Calculated properties

crystal & symmetry & system & functional & net magnetic moment μ [μ_B/atom] \\
\hline
ZnMn2SnO6 & R3 & spins alternating (0001) planes & HSE06 & 0.20 \\